Relaxed structures from a DFT study of Si on P's site at the In core of the 90° Shockley partial in InP (F-43m)

They can include metastable forms and reference structures, such as a clean host or a free molecule. Learned potentials proposed many of the starting structures, and made any amorphous part.

The defect in the dipole's cell (In288P287Si, charge -1), relaxed in r2SCAN:
576
Lattice="20.4103 -20.5032 0.021 22.9027 20.5032 -0.0398 0 0 16.707" pbc="T T T"
P 11.417 -10.667 0.024
P 21.136 -7.259 0.003
P 28.301 -7.264 0.001
In 23.543 -6.396 0
In 30.7 -6.432 0.023
In 8.959 -6.35 0.028
P 30.782 -3.865 0.009
P 37.689 -3.931 0
P 23.699 -3.835 -0.004
In 3.961 -2.978 0.007
P 19.372 -0.451 -0.007
In 1.107 0.427 0.003
In 8.182 0.412 0.028
P 36.876 2.937 -0.007
P 22.075 2.991 -0.011
In 17.371 3.895 -0.004
In 24.489 3.867 -0.013
P 17.44 6.442 0.005
P 24.6 6.422 -0.006
P 31.883 6.362 0.039
In 19.83 7.28 -0.004
In 27.02 7.27 0
In 34.307 7.259 -0.007
P 12.645 9.789 -0.014
P 19.84 9.833 0.003
P 27.053 9.83 -0.006
In 15.039 10.623 0.032
In 22.235 10.694 -0.009
In 29.473 10.694 0.009
P 22.181 13.252 -0.015
P 29.442 13.254 -0.015
In 17.389 14.024 -0.003
In 24.587 14.107 -0.021
In 19.635 17.493 -0.031
P 3.528 -0.439 0.065
In 31.866 3.786 0.113
P 15.003 13.173 0.088
In 14.549 0.577 0.216
In 33.183 -3.087 0.289
P 33.931 -0.616 0.903
In 12.047 0.57 1.476
P 36.003 -0.629 1.743
Si 12.75 -3.692 1.913
In 12.677 -6.258 2.013
P 30.053 -0.496 2.007
In 25.388 0.447 1.991
In 40.845 0.449 2.039
P 11.424 3.032 2.011
In 6.752 3.897 2.032
In 13.784 3.934 2.048
In 9.062 7.28 2.028
In 23.221 17.511 2.049
P 22.836 20.058 2.046
P 17.621 -17.507 2.089
In 20.033 -16.646 2.094
P 19.91 -14.093 2.092
P 27.079 -14.057 2.066
In 15.031 -13.26 2.098
In 22.317 -13.239 2.09
P 15.035 -10.688 2.093
P 22.283 -10.682 2.087
P 29.445 -10.679 2.076
In 31.856 -9.902 2.088
In 10.207 -9.757 2.116
In 17.458 -9.814 2.094
In 24.681 -9.819 2.088
P 31.843 -7.362 2.093
P 17.512 -7.251 2.099
P 24.719 -7.264 2.086
P 10.232 -7.19 2.104
In 19.936 -6.399 2.092
In 27.118 -6.421 2.085
P 27.229 -3.862 2.076
P 5.216 -3.811 2.107
P 20.105 -3.839 2.096
In 36.512 -3.142 2.102
In 22.523 -2.967 2.08
In 29.623 -3.038 2.094
In 7.651 -2.92 2.141
In 15.243 -2.915 2.052
P 15.937 -0.436 2.124
P 22.952 -0.426 2.058
In 4.787 0.428 2.13
In 18.288 0.435 2.111
P 4.388 2.976 2.07
P 18.515 2.992 2.083
P 25.71 2.993 2.063
In 35.544 3.727 2.08
In 28.162 3.826 2.073
In 20.903 3.858 2.083
P 35.507 6.321 2.069
P 21.008 6.416 2.086
P 28.24 6.391 2.082
P 13.838 6.472 2.081
In 30.673 7.241 2.132
In 16.242 7.259 2.093
In 23.406 7.284 2.085
P 16.243 9.807 2.115
P 23.436 9.842 2.082
P 30.699 9.815 2.096
In 18.633 10.66 2.094
In 25.847 10.702 2.082
P 18.583 13.214 2.094
P 25.81 13.262 2.072
In 20.969 14.085 2.076
In 28.229 14.132 2.077
P 20.832 16.642 2.058
In 34.223 -6.542 2.223
P 7.236 -0.376 2.248
P 33.034 2.886 2.251
P 34.164 -4.003 2.41
In 32.353 0.42 2.652
P 12.322 -0.407 3.88
In 28.832 0.431 4.039
In 37.083 0.429 3.992
P 13.858 -7.194 4.143
In 11.657 -2.913 4.079
P 26.449 -0.437 4.13
P 39.56 -0.438 4.056
In 1.133 0.434 4.15
P 14.926 2.978 4.122
P 36.847 2.971 4.149
P 7.873 3.103 4.139
In 39.288 3.841 4.13
In 10.265 3.936 4.104
P 10.253 6.481 4.118
P 24.43 16.65 4.142
In 19.635 17.526 4.133
P 21.225 -17.518 4.18
In 23.627 -16.66 4.182
P 16.275 -14.105 4.179
P 23.504 -14.105 4.178
In 25.899 -13.25 4.172
In 18.695 -13.242 4.178
P 11.422 -10.678 4.193
P 18.674 -10.684 4.176
P 25.851 -10.697 4.174
In 28.248 -9.872 4.169
In 13.839 -9.76 4.178
In 21.087 -9.827 4.175
P 21.139 -7.269 4.173
P 28.247 -7.329 4.174
In 30.659 -6.594 4.187
In 23.541 -6.4 4.171
In 16.299 -6.349 4.181
In 9.034 -6.225 4.184
P 30.642 -4.069 4.166
P 37.7 -3.905 4.204
P 16.451 -3.788 4.18
P 23.691 -3.844 4.167
P 9.041 -3.623 4.219
In 3.934 -2.99 4.184
In 18.902 -2.967 4.183
In 26.092 -2.984 4.162
P 3.534 -0.446 4.173
P 19.375 -0.433 4.237
In 14.716 0.4 4.185
In 21.797 0.436 4.179
P 29.358 2.95 4.184
P 22.091 2.989 4.166
In 17.311 3.832 4.163
In 24.505 3.859 4.155
P 17.409 6.393 4.181
P 24.617 6.421 4.165
P 31.88 6.354 4.244
In 19.802 7.25 4.173
In 34.31 7.245 4.164
In 12.651 7.285 4.168
In 27.035 7.284 4.167
P 12.638 9.827 4.174
P 19.827 9.807 4.178
P 27.078 9.852 4.165
In 15.047 10.611 4.211
In 22.222 10.678 4.171
In 29.501 10.739 4.174
P 22.172 13.236 4.164
P 29.507 13.317 4.159
In 17.391 14.042 4.189
In 24.575 14.095 4.157
In 31.85 3.777 4.333
P 15.024 13.152 4.265
In 8.364 0.58 4.381
In 32.927 -3.125 4.489
P 32.255 -0.635 5.128
In 10.852 0.599 5.657
P 30.177 -0.63 5.95
P 36.12 -0.502 6.137
In 40.817 0.433 6.146
In 29.584 -3.124 6.239
In 25.363 0.463 6.248
P 11.424 3.053 6.179
In 20.888 3.839 6.249
In 13.818 3.856 6.222
In 28.131 3.86 6.245
P 13.833 6.416 6.24
In 9.063 7.275 6.219
P 25.798 13.243 6.244
In 20.97 14.094 6.249
In 28.216 14.106 6.24
P 20.828 16.653 6.226
In 23.218 17.523 6.227
P 22.844 20.073 6.192
P 17.598 -17.518 6.261
In 20.017 -16.659 6.266
P 19.9 -14.102 6.269
P 27.079 -14.066 6.273
In 15.074 -13.222 6.27
In 22.309 -13.249 6.267
P 15.056 -10.662 6.259
P 22.275 -10.69 6.266
P 29.447 -10.68 6.26
In 31.851 -9.88 6.288
In 10.222 -9.753 6.277
In 17.478 -9.807 6.263
In 24.673 -9.828 6.259
P 17.53 -7.25 6.252
P 24.706 -7.273 6.262
P 31.843 -7.338 6.299
P 10.235 -7.17 6.275
In 19.951 -6.4 6.261
In 27.107 -6.449 6.265
In 12.681 -6.284 6.25
P 27.193 -3.894 6.262
P 5.179 -3.846 6.271
P 20.119 -3.846 6.258
P 12.741 -3.702 6.291
In 22.535 -2.975 6.26
In 36.504 -3.049 6.276
In 7.592 -2.929 6.261
In 15.252 -2.915 6.288
P 6.986 -0.435 6.315
P 22.962 -0.436 6.265
In 4.622 0.424 6.296
In 18.121 0.427 6.305
P 4.379 2.983 6.257
P 18.486 2.977 6.255
P 25.693 3.007 6.255
In 35.637 3.848 6.279
In 6.756 3.885 6.255
P 21 6.401 6.259
P 28.235 6.419 6.263
P 35.557 6.406 6.254
In 16.227 7.243 6.271
In 23.402 7.267 6.252
In 30.666 7.275 6.307
P 16.239 9.794 6.298
P 23.432 9.827 6.256
P 30.704 9.846 6.27
In 18.632 10.646 6.266
In 25.843 10.684 6.253
P 18.591 13.199 6.267
In 34.234 -6.532 6.368
P 15.664 -0.374 6.414
P 33.218 2.942 6.433
P 34.189 -3.987 6.486
In 33.843 0.467 6.824
P 10.569 -0.429 8.032
In 29.131 0.439 8.193
In 37.358 0.406 8.17
In 25.892 -13.201 8.345
P 25.87 -10.651 8.348
In 28.274 -9.819 8.345
P 13.895 -7.226 8.323
In 16.336 -6.391 8.347
P 16.489 -3.838 8.342
In 18.932 -2.987 8.349
In 26.105 -2.958 8.344
In 11.271 -2.899 8.263
P 19.367 -0.451 8.346
P 39.742 -0.455 8.279
P 26.648 -0.43 8.262
In 21.767 0.44 8.33
P 36.876 2.937 8.346
P 7.928 2.983 8.323
P 22.074 2.99 8.343
P 29.393 2.98 8.312
P 14.999 3.106 8.335
In 10.288 3.899 8.278
In 17.374 3.896 8.348
In 24.488 3.867 8.341
In 39.292 3.853 8.325
P 10.249 6.448 8.303
P 24.6 6.422 8.348
In 12.653 7.246 8.327
In 19.83 7.28 8.349
In 34.309 7.262 8.346
P 12.645 9.791 8.34
P 27.054 9.831 8.348
In 22.235 10.693 8.345
P 22.18 13.251 8.339
P 29.442 13.254 8.339
In 24.586 14.106 8.333
P 24.443 16.661 8.317
In 19.634 17.493 8.321
P 21.214 -17.521 8.356
In 23.613 -16.658 8.36
P 16.281 -14.094 8.362
P 23.508 -14.098 8.355
In 18.701 -13.234 8.36
P 11.418 -10.661 8.375
P 18.675 -10.675 8.356
In 13.847 -9.792 8.35
In 21.089 -9.821 8.355
P 21.139 -7.261 8.355
P 28.302 -7.264 8.354
In 8.958 -6.357 8.366
In 23.546 -6.397 8.353
In 30.701 -6.432 8.376
P 30.783 -3.865 8.362
P 37.688 -3.931 8.353
P 8.845 -3.804 8.368
P 23.702 -3.836 8.351
In 3.953 -2.977 8.364
P 3.525 -0.439 8.418
In 1.103 0.428 8.355
In 8.18 0.404 8.387
P 17.44 6.442 8.358
P 31.885 6.366 8.393
In 27.02 7.271 8.354
P 19.84 9.832 8.357
In 15.039 10.623 8.386
In 29.475 10.693 8.361
P 15.003 13.173 8.442
In 17.389 14.023 8.35
In 14.545 0.589 8.544
In 31.868 3.788 8.467
In 33.184 -3.087 8.642
P 33.932 -0.616 9.256
In 12.054 0.595 9.817
P 36.003 -0.629 10.096
P 12.757 -3.715 10.278
In 25.389 0.448 10.345
P 17.622 -17.51 10.441
In 20.033 -16.647 10.447
P 19.912 -14.094 10.445
P 27.078 -14.057 10.419
In 22.318 -13.24 10.443
P 15.037 -10.685 10.445
P 22.286 -10.683 10.44
P 29.444 -10.675 10.43
In 31.856 -9.901 10.442
In 17.464 -9.82 10.447
In 24.684 -9.82 10.441
P 31.843 -7.361 10.447
P 24.722 -7.265 10.439
In 19.944 -6.402 10.445
In 27.12 -6.421 10.438
In 12.68 -6.292 10.382
P 27.233 -3.862 10.429
In 22.525 -2.967 10.433
In 29.626 -3.037 10.448
In 15.284 -2.93 10.411
P 30.055 -0.496 10.36
P 22.951 -0.425 10.412
In 40.844 0.447 10.392
P 4.386 2.978 10.423
P 11.423 3.043 10.365
P 18.506 2.981 10.437
P 25.711 2.995 10.417
In 35.545 3.727 10.434
In 28.164 3.83 10.427
In 6.751 3.897 10.383
In 13.787 3.938 10.402
In 20.897 3.852 10.437
P 35.508 6.322 10.422
P 21.005 6.41 10.44
P 28.245 6.396 10.436
P 13.838 6.475 10.435
In 9.059 7.285 10.383
In 16.243 7.259 10.447
In 23.404 7.281 10.438
P 23.436 9.841 10.436
In 18.633 10.659 10.447
In 25.848 10.701 10.435
P 18.582 13.213 10.448
P 25.811 13.262 10.425
In 20.968 14.085 10.43
In 28.23 14.132 10.431
P 20.829 16.641 10.412
In 23.216 17.511 10.403
P 22.834 20.057 10.399
In 15.032 -13.261 10.45
In 10.219 -9.752 10.47
P 17.519 -7.255 10.451
P 10.233 -7.168 10.457
P 5.215 -3.812 10.46
P 20.104 -3.842 10.45
In 36.512 -3.142 10.456
In 7.646 -2.915 10.496
P 15.904 -0.439 10.472
In 4.778 0.43 10.483
In 18.276 0.421 10.462
In 30.678 7.249 10.486
P 16.243 9.807 10.469
P 30.708 9.828 10.45
In 34.223 -6.542 10.576
P 7.228 -0.375 10.604
P 33.034 2.888 10.605
P 34.164 -4.002 10.763
In 32.355 0.42 11.006
P 12.316 -0.415 12.206
In 37.082 0.429 12.346
In 11.659 -2.89 12.437
P 39.56 -0.438 12.41
In 28.833 0.432 12.392
P 21.223 -17.518 12.534
In 23.625 -16.659 12.536
P 16.278 -14.109 12.528
P 23.503 -14.105 12.532
In 18.697 -13.244 12.531
In 25.898 -13.249 12.525
P 11.422 -10.673 12.55
P 18.678 -10.686 12.53
P 25.851 -10.697 12.528
In 28.247 -9.871 12.524
In 13.838 -9.76 12.525
In 21.09 -9.829 12.528
P 21.142 -7.271 12.527
P 28.247 -7.328 12.529
P 13.862 -7.181 12.505
In 30.659 -6.594 12.541
In 16.312 -6.361 12.537
In 23.544 -6.402 12.524
P 30.643 -4.069 12.52
P 16.435 -3.799 12.545
P 23.695 -3.845 12.517
In 3.929 -2.989 12.536
In 18.899 -2.967 12.533
In 26.096 -2.984 12.514
P 3.529 -0.445 12.526
P 26.451 -0.437 12.483
In 1.129 0.435 12.503
In 21.79 0.435 12.531
P 14.922 2.97 12.475
P 22.088 2.988 12.52
P 29.359 2.951 12.537
P 36.848 2.971 12.503
P 7.87 3.109 12.493
In 17.309 3.825 12.518
In 39.289 3.837 12.482
In 10.262 3.942 12.461
In 24.503 3.858 12.509
P 17.407 6.387 12.534
P 24.617 6.421 12.519
P 10.252 6.486 12.472
In 19.8 7.247 12.527
In 34.312 7.246 12.518
In 12.651 7.285 12.523
In 27.035 7.286 12.52
P 12.638 9.827 12.528
P 19.826 9.804 12.531
P 27.081 9.854 12.519
In 22.221 10.677 12.524
In 29.505 10.741 12.531
P 22.171 13.234 12.517
P 29.51 13.32 12.514
In 17.391 14.042 12.542
In 24.575 14.094 12.511
P 24.427 16.649 12.494
In 19.633 17.526 12.488
In 9.037 -6.227 12.553
P 37.699 -3.905 12.558
P 9.063 -3.623 12.553
P 19.363 -0.433 12.59
In 14.713 0.393 12.554
P 31.881 6.357 12.598
In 15.047 10.611 12.565
P 15.024 13.152 12.618
In 8.358 0.587 12.729
In 31.851 3.78 12.687
In 32.928 -3.124 12.843
P 32.255 -0.635 13.482
In 10.842 0.594 14.005
P 30.178 -0.63 14.303
P 36.12 -0.502 14.491
In 40.816 0.433 14.501
P 11.427 3.047 14.523
P 22.844 20.073 14.547
P 17.598 -17.518 14.615
In 20.017 -16.659 14.62
P 19.9 -14.102 14.623
P 27.078 -14.062 14.627
In 15.076 -13.226 14.616
In 22.309 -13.249 14.622
P 15.059 -10.668 14.6
P 22.275 -10.69 14.621
P 29.446 -10.679 14.615
In 31.851 -9.88 14.643
In 10.222 -9.753 14.639
In 17.479 -9.808 14.616
In 24.673 -9.828 14.613
P 17.531 -7.252 14.611
P 24.706 -7.273 14.617
P 10.235 -7.171 14.637
In 19.952 -6.401 14.613
In 27.106 -6.448 14.619
In 12.682 -6.287 14.626
P 27.193 -3.894 14.615
P 5.186 -3.842 14.612
P 20.121 -3.847 14.603
P 12.731 -3.708 14.61
In 29.584 -3.124 14.593
In 22.536 -2.975 14.608
In 36.504 -3.049 14.631
In 7.601 -2.92 14.617
P 22.96 -0.436 14.615
In 4.62 0.425 14.648
In 25.362 0.463 14.599
P 4.377 2.984 14.61
P 18.483 2.974 14.611
P 25.693 3.007 14.607
In 20.886 3.837 14.604
In 35.637 3.848 14.632
In 6.752 3.889 14.609
In 13.82 3.852 14.579
In 28.13 3.86 14.599
P 13.833 6.413 14.593
P 20.999 6.4 14.612
P 28.235 6.419 14.616
P 35.557 6.405 14.607
In 16.227 7.242 14.625
In 9.063 7.275 14.575
In 23.401 7.267 14.605
P 23.432 9.827 14.609
P 30.703 9.846 14.626
In 18.632 10.646 14.619
In 25.844 10.685 14.607
P 18.59 13.198 14.62
P 25.8 13.244 14.597
In 20.97 14.094 14.602
In 28.218 14.11 14.597
P 20.829 16.653 14.579
In 23.218 17.523 14.581
P 31.842 -7.338 14.654
In 34.234 -6.532 14.722
In 15.24 -2.927 14.666
P 6.984 -0.428 14.662
In 18.114 0.424 14.667
In 30.665 7.275 14.662
P 16.239 9.793 14.651
P 34.188 -3.987 14.84
P 15.657 -0.382 14.776
P 33.218 2.941 14.786
In 33.843 0.467 15.177
P 10.559 -0.417 16.368
In 29.13 0.438 16.546
In 37.358 0.406 16.524
In 11.273 -2.884 16.648
P 39.742 -0.454 16.634
P 26.646 -0.43 16.614
In 10.291 3.887 16.63
P 21.214 -17.521 16.71
In 23.613 -16.658 16.715
P 16.279 -14.092 16.714
P 23.507 -14.098 16.71
In 18.699 -13.233 16.714
In 25.891 -13.201 16.7
P 18.672 -10.674 16.711
P 25.87 -10.65 16.703
In 13.85 -9.805 16.694
In 21.086 -9.819 16.709
In 28.274 -9.82 16.7
P 13.899 -7.256 16.674
In 16.324 -6.382 16.702
P 8.836 -3.797 16.706
P 16.508 -3.832 16.702
In 18.936 -2.988 16.696
In 26.102 -2.958 16.697
In 21.768 0.441 16.682
P 7.925 2.989 16.675
P 29.392 2.978 16.665
P 14.998 3.098 16.69
In 39.291 3.855 16.678
P 10.251 6.439 16.655
In 12.652 7.244 16.68
P 24.449 16.663 16.668
